Computed values

Task: estimate the vdW-DF3-opt1 result for GaIn2ScO6 (#187) (remark: doubtful).
Answer: directionally averaged hole effective mass (harmonic mean) 1.737 m0